DFT results

We ran r2SCAN meta-GGA on an O atom (bonded to 3 In and 1 Ga; 3.01 Å from the defect) at an O vacancy (charge +2; the missing O was bonded to 1 Ga and 2 Zn; nearest metals Ga at 2.0 Å, Zn at 2.1 Å, Zn at 2.7 Å, Ga at 3.1 Å and Ga at 3.1 Å) in amorphous phase of InGaZnO₄ (3 K/ps quench) (remark: such values missed their lab check; a learned potential made the glass; the structure isn't a minimum in HSE06; includes a lasting rearrangement of the glass) and found that its quadrupole coupling C_Q of ¹⁷O is -2.22 MHz and its field-gradient asymmetry η is 0.72. When an O atom (bonded to 3 Ga; 2.54 Å from the defect) at an O vacancy (charge +2; the missing O was bonded to 3 Ga; nearest metals Ga at 1.7 Å, Ga at 2.0 Å, Ga at 2.0 Å, Ga at 3.0 Å and Ga at 3.5 Å) in amorphous Ga2O3 is calculated with HSE06 on r2SCAN geometries (remark: such values missed their lab check; a learned potential made the glass; includes a lasting rearrangement of the glass), the quadrupole coupling C_Q of ¹⁷O is 6.41 MHz. When an O atom (bonded to 3 In and 1 Zn; 2.82 Å from the defect) at an O vacancy holding two H (charge 0; as two H on metals; the missing O was bonded to 3 In; nearest metals In at 2.0 Å, In at 2.2 Å, In at 2.5 Å, Zn at 2.6 Å and In at 3.6 Å) in amorphous mixed oxide of indium, gallium and zinc in the atomic proportions 3:1:1 is calculated with LAK on r2SCAN geometries (remark: such values missed their lab check; a learned potential made the glass), the quadrupole coupling C_Q of ¹⁷O is 2.24 MHz. We ran LAK on r2SCAN geometries on an O atom (bonded to 3 Ga; 2.78 Å from the defect) at an O vacancy holding two H (charge 0; as two H on metals; the missing O was bonded to 3 Ga; nearest metals Ga at 1.9 Å, Ga at 2.0 Å, Ga at 2.4 Å, Ga at 3.3 Å and Ga at 3.4 Å) in amorphous gallium-zinc oxide (2:1 Ga:Zn) (remark: such values missed their lab check; a learned potential made the glass) and found that its quadrupole coupling C_Q of ¹⁷O is 5.39 MHz. When an O atom (bonded to 2 In, 1 Ga and 1 Zn; 3.46 Å from the defect) at an O vacancy (charge 0; the missing O was bonded to 3 In; nearest metals In at 1.3 Å, In at 2.2 Å, In at 3.0 Å, Zn at 3.3 Å and In at 3.3 Å) in amorphous mixed oxide of indium, gallium and zinc in the atomic proportions 5:1:6 is calculated with LAK on r2SCAN geometries (remark: such values missed their lab check; a learned potential made the glass; includes a lasting rearrangement of the glass), the quadrupole coupling C_Q of ¹⁷O is -1.74 MHz. We ran r2SCAN with semicore states on an O atom (bonded to 1 In and 2 Ga at 1.83 to 2.13 Å) in amorphous indium-gallium oxide (1:2 In:Ga) (quenched sample no. 2, free of defects) (remark: such values missed their lab check; a learned potential made the glass) and found that its quadrupole coupling C_Q of ¹⁷O is 4.66 MHz. We ran LAK on r2SCAN geometries on an O atom (bonded to 4 In at 2.08 to 2.32 Å) in amorphous indium-gallium oxide (2:1 In:Ga) (quenched sample no. 2, free of defects) (remark: such values missed their lab check; a learned potential made the glass) and found that its quadrupole coupling C_Q of ¹⁷O is -1.86 MHz. We ran HSE06 on r2SCAN geometries on an O atom (bonded to 3 In at 2.07 to 2.19 Å) in amorphous mixed oxide of indium, gallium and zinc in the atomic proportions 2:1:1 (quenched sample no. 4, free of defects) (remark: such values missed their lab check; a learned potential made the glass) and found that its quadrupole coupling C_Q of ¹⁷O is 4.39 MHz. We ran HSE06 on r2SCAN geometries on an O atom (bonded to 3 Ga; 2.83 Å from the defect) at an O vacancy holding one H (charge +1; as H on metal; the missing O was bonded to 3 Ga; nearest metals Ga at 1.8 Å, Ga at 2.0 Å, Ga at 2.1 Å, Ga at 2.8 Å and Ga at 3.4 Å) in amorphous mixed oxide of indium, gallium and zinc in the atomic proportions 1:4:1 (remark: such values missed their lab check; a learned potential made the glass) and found that its quadrupole coupling C_Q of ¹⁷O is 4.96 MHz. We ran LAK on r2SCAN geometries on an O atom (bonded to 4 Zn at 1.89 to 2.04 Å) in amorphous In-Zn oxide (In:Zn = 1:1) (defect-free, quenched sample 4) (remark: such values missed their lab check; a learned potential made the glass) and found that its quadrupole coupling C_Q of ¹⁷O is -2.41 MHz. We ran HSE06 on r2SCAN geometries on an O atom (bonded to 2 In and 1 Zn; 3.22 Å from the defect) at an O vacancy holding one H (charge +1; as H on metal; the missing O was bonded to 1 In, 1 Ga and 1 Zn; nearest metals Ga at 1.8 Å, In at 2.1 Å, Zn at 2.4 Å, In at 3.2 Å and Zn at 3.3 Å) in amorphous mixed oxide of indium, gallium and zinc in the atomic proportions 4:2:3 (remark: such values missed their lab check; a learned potential made the glass) and found that its quadrupole coupling C_Q of ¹⁷O is 5.31 MHz. We ran r2SCAN with semicore states on an O atom (bonded to 1 In and 3 Zn at 1.94 to 2.18 Å) in amorphous mixed oxide of indium, gallium and zinc in the atomic proportions 1:1:4 (quenched sample no. 3, free of defects) (remark: such values missed their lab check; a learned potential made the glass) and found that its quadrupole coupling C_Q of ¹⁷O is 2.26 MHz. We ran r2SCAN meta-GGA on an O atom (bonded to 1 In, 1 Ga and 2 Zn at 1.85 to 2.63 Å) in amorphous In-Ga-Zn oxide (In:Ga:Zn = 2:2:1) (defect-free, quenched sample 4) (remark: such values missed their lab check; a learned potential made the glass) and found that its quadrupole coupling C_Q of ¹⁷O is -3.58 MHz and its field-gradient asymmetry η is 0.80. We ran HSE06 on r2SCAN geometries on an O atom (bonded to 1 In, 1 Ga and 1 Zn; 3.93 Å from the defect) at interstitial H (charge -1; as a hydroxyl; nearest metals Zn at 2.4 Å, Zn at 2.4 Å, Zn at 2.6 Å, Ga at 2.7 Å and Ga at 2.8 Å) in amorphous mixed oxide of indium, gallium and zinc in the atomic proportions 1:3:6 (remark: such values missed their lab check; a learned potential made the glass; metals trap two of the electrons, and in HSE06 such forms are almost never as stable as charge +1; includes a lasting rearrangement of the glass) and found that its quadrupole coupling C_Q of ¹⁷O is 5.38 MHz. We ran r2SCAN meta-GGA on an O atom (bonded to 4 Zn; 2.67 Å from the defect) at an O vacancy holding one H (charge +1; as H on metal; the missing O was bonded to 2 In and 2 Zn; nearest metals Zn at 1.8 Å, In at 2.2 Å, In at 2.4 Å, Zn at 2.6 Å and Zn at 3.0 Å) in amorphous indium-zinc oxide (1:3 In:Zn) (remark: such values missed their lab check; a learned potential made the glass) and found that its quadrupole coupling C_Q of ¹⁷O is -2.66 MHz and its field-gradient asymmetry η is 0.19. When an O atom (bonded to 3 In and 1 Ga; 3.97 Å from the defect) at an O vacancy holding one H (charge -1; as H on metal; the missing O was bonded to 1 In and 2 Ga; nearest metals Ga at 1.9 Å, In at 2.0 Å, Ga at 2.4 Å, Ga at 3.4 Å and Ga at 3.6 Å) in amorphous indium-gallium oxide (1:5 In:Ga) is calculated with LAK on r2SCAN geometries (remark: such values missed their lab check; a learned potential made the glass; metals trap two of the electrons, and in HSE06 such forms are almost never as stable as charge +1), the quadrupole coupling C_Q of ¹⁷O is 2.10 MHz. We ran r2SCAN with semicore states on an O atom (bonded to 2 In and 1 Zn at 1.90 to 2.08 Å) in amorphous mixed oxide of indium, gallium and zinc in the atomic proportions 2:1:2 (quenched sample no. 1, free of defects) (remark: such values missed their lab check; a learned potential made the glass) and found that its quadrupole coupling C_Q of ¹⁷O is 5.76 MHz. We ran HSE06 on r2SCAN geometries on an O atom (bonded to 2 In and 2 Zn; 2.72 Å from the defect) at interstitial H (charge -1; as H on metal; nearest metals In at 1.8 Å, In at 2.0 Å, In at 2.8 Å, In at 3.0 Å and In at 3.4 Å) in amorphous mixed oxide of indium, gallium and zinc in the atomic proportions 3:1:2 (remark: such values missed their lab check; a learned potential made the glass; usually not the lowest form at this charge; includes a lasting rearrangement of the glass) and found that its quadrupole coupling C_Q of ¹⁷O is 1.62 MHz. We ran HSE06 on r2SCAN geometries on an O atom (bonded to 1 Ga and 2 Zn; 3.65 Å from the defect) at interstitial H (charge -1; as a hydroxyl; nearest metals Ga at 2.4 Å, In at 2.7 Å, In at 2.8 Å, Zn at 3.0 Å and In at 3.0 Å) in amorphous mixed oxide of indium, gallium and zinc in the atomic proportions 1:1:2 (remark: such values missed their lab check; a learned potential made the glass; it may ionize in a larger cell; metals trap two of the electrons, and in HSE06 such forms are almost never as stable as charge +1; includes a lasting rearrangement of the glass) and found that its quadrupole coupling C_Q of ¹⁷O is 3.65 MHz. When an O atom (bonded to 3 In and 1 Zn; 2.92 Å from the defect) at interstitial H (charge -1; as a hydroxyl; nearest metals Zn at 2.3 Å, In at 2.5 Å, In at 2.6 Å, In at 2.6 Å and In at 2.8 Å) in amorphous In-Ga-Zn oxide (In:Ga:Zn = 4:1:1) is calculated with LAK on r2SCAN geometries (remark: such values missed their lab check; a learned potential made the glass; it may ionize in a larger cell; metals trap two of the electrons, and in HSE06 such forms are almost never as stable as charge +1), the quadrupole coupling C_Q of ¹⁷O is 1.46 MHz. We ran r2SCAN with semicore states on an O atom (bonded to 1 In, 1 Ga and 2 Zn at 1.90 to 2.24 Å) in amorphous mixed oxide of indium, gallium and zinc in the atomic proportions 5:1:3 (quenched sample no. 4, free of defects) (remark: such values missed their lab check; a learned potential made the glass) and found that its quadrupole coupling C_Q of ¹⁷O is 2.50 MHz. When an O atom (bonded to 3 Ga; 3.44 Å from the defect) at interstitial H (charge -1; as a hydroxyl; nearest metals Zn at 2.5 Å, Ga at 2.5 Å, Ga at 2.6 Å, Ga at 2.8 Å and Ga at 3.2 Å) in amorphous mixed oxide of indium, gallium and zinc in the atomic proportions 2:3:1 is calculated with HSE06 on r2SCAN geometries (remark: such values missed their lab check; a learned potential made the glass; metals trap two of the electrons, and in HSE06 such forms are almost never as stable as charge +1), the quadrupole coupling C_Q of ¹⁷O is 6.46 MHz. We ran LAK on r2SCAN geometries on an O atom (bonded to 4 Zn; 3.15 Å from the defect) at an O vacancy holding one H (charge -1; as H on metal; the missing O was bonded to 1 Ga and 2 Zn; nearest metals Zn at 1.8 Å, Zn at 2.1 Å, Zn at 2.7 Å, Zn at 2.7 Å and Ga at 2.9 Å) in amorphous Ga-Zn oxide (Ga:Zn = 1:5) (remark: such values missed their lab check; a learned potential made the glass; metals trap two of the electrons, and in HSE06 such forms are almost never as stable as charge +1; the sign means little, as η is near 1) and found that its quadrupole coupling C_Q of ¹⁷O is 1.68 MHz. When an O atom (bonded to 3 In and 1 Zn; 2.99 Å from the defect) at an O vacancy (charge 0; the missing O was bonded to 3 In; nearest metals In at 1.7 Å, In at 1.8 Å, In at 2.8 Å, In at 3.3 Å and In at 3.7 Å) in amorphous indium-zinc oxide (2:1 In:Zn) is calculated with HSE06 on r2SCAN geometries (remark: such values missed their lab check; a learned potential made the glass), the quadrupole coupling C_Q of ¹⁷O is -1.67 MHz.